Computed values

With rev-vdW-DF2//r²SCAN+rVV10, we obtain for the reaction O-[C3H9Si]* + Ru(EtCp)2 → O-Ru(EtCp)* + [C3H9Si]EtCp (Ru(EtCp)2 = bis(ethylcyclopentadienyl)ruthenium) at a full inhibitor layer of (dimethylamino)trimethylsilane (bound by SiMe3(NMe2) + H* → SiC3H9* + C2H7N; 2.0 per nm²) on OH- and NH-terminated β-Si3N4(0001) (6.0 OH/nm², 6.0 NH/nm²) (1.50 nm² periodic slab model) (remark: not checked against measurements; from a constrained structure, not a true saddle; the slab has a lower form) an apparent barrier (transition state vs. separated reactants) of 4.75 eV and an activation energy E_a referenced to the adsorbed state of 5.31 eV. Calculations on the reaction O-H* + HfI4 → O-HfI3* + HI at a full inhibitor layer of acetic acid (bound by AcOH + OH* → C2H3O2* + H2O; 3.4 per nm²) on amorphous SiO2 film surface with an areal OH density of 4.1/nm² (1.45 nm² periodic slab model) with rev-vdW-DF2//r²SCAN+rVV10 (remark: not checked against measurements; a higher saddle may lie on the way; an unconfirmed saddle; one patch of a glass that a learned potential made; the slab has a lower form) yield an apparent barrier (transition state vs. separated reactants) of -0.41 eV, an activation energy E_a referenced to the adsorbed state of 0.81 eV and a ΔE_TS = E_TS(with inhibitor) − E_TS(without inhibitor), best site on each surface of 0.17 eV. With r²SCAN+rVV10, we obtain for the reaction Hf(OtBu)4 → C16H35HfO4* + H* (by C-H scission; Hf(OtBu)4 = tetrakis(tert-butoxo)hafnium) at a full inhibitor layer of acetic acid (bound by AcOH → C2H3O2* + ½ H2; 7.6 per nm²) on bare ruthenium(0001) (1.57 nm² periodic slab model) (remark: not checked against measurements; from a constrained structure, not a true saddle; the inhibitors move aside, over an unknown barrier) an apparent barrier (transition state vs. separated reactants) of 3.86 eV, an activation energy E_a referenced to the adsorbed state of 4.61 eV and a ΔE_TS = E_TS(with inhibitor) − E_TS(without inhibitor), best site on each surface of 6.18 eV. With r²SCAN+rVV10, we obtain for the reaction Hf(NMe2)4 → HfC8H24N4(H)* (in which the surface's O-H bond parts, with what it took from the surface in brackets; Hf(NMe2)4 = tetrakis(dimethylamido)hafnium) at a full inhibitor layer of 2,2,6,6-tetramethyl-3,5-heptanedione (enol) (bound by Hthd + OH* → C11H19O2* + H2O; 1.7 per nm²) on amorphous HfO2 film surface with an areal OH density of 6.7/nm² (1.19 nm² periodic slab model) (remark: not checked against measurements; one patch of a glass that a learned potential made) an apparent barrier (transition state vs. separated reactants) of 0.94 eV, an activation energy E_a referenced to the adsorbed state of 1.59 eV, a ΔE_TS = E_TS(with inhibitor) − E_TS(without inhibitor), best site on each surface of 3.39 eV and a reaction energy from the separated reactants to the adsorbed products of -0.58 eV. Calculations on the reaction Hf(NMe2)4 → C8H23HfN4* + H* (by C-H scission; Hf(NMe2)4 = tetrakis(dimethylamido)hafnium) at a full inhibitor layer of 1,2,4-triazole (bound by triazole → C2H2N3* + ½ H2; 5.4 per nm²) on bare copper(111) (1.48 nm² periodic slab model) with rev-vdW-DF2//r²SCAN+rVV10 (remark: not checked against measurements; the inhibitors move aside, over an unknown barrier) yield an apparent barrier (transition state vs. separated reactants) of -0.41 eV, an activation energy E_a referenced to the adsorbed state of 1.37 eV and a reaction energy from the separated reactants to the adsorbed products of -1.73 eV. With rev-vdW-DF2//r²SCAN+rVV10, we obtain for the reaction [C6H13S]* + MoCl5 → Cl* + [C6H13S]MoCl4 at a full inhibitor layer of hexanethiol (bound by HexSH + OH* → C6H13S* + H2O; 4.5 per nm²), less one molecule per cell, on amorphous Al2O3 film surface with an areal OH density of 7.2/nm² (1.11 nm² periodic slab model) (remark: not checked against measurements; a higher saddle may lie on the way; from a constrained structure, not a true saddle; one patch of a glass that a learned potential made; the products lie above the transition state; the slab has a lower form; the top may be a constrained point on the way into the layer) an apparent barrier (transition state vs. separated reactants) of -0.60 eV. Calculations on the reaction HfCp(NMe2)3 → C11H22HfN3* + H* (by C-H scission; HfCp(NMe2)3 = (cyclopentadienyl)tris(dimethylamido)hafnium) at a full inhibitor layer of 2,2,6,6-tetramethyl-3,5-heptanedione (enol) (bound by Hthd → C11H19O2* + ½ H2; 1.3 per nm²) on bare tungsten(110) (1.48 nm² periodic slab model) with optB88-vdW//r²SCAN+rVV10 (remark: not checked against measurements) yield an apparent barrier (transition state vs. separated reactants) of 0.18 eV, an activation energy E_a referenced to the adsorbed state of 1.11 eV and a ΔE_TS = E_TS(with inhibitor) − E_TS(without inhibitor), best site on each surface of 2.70 eV.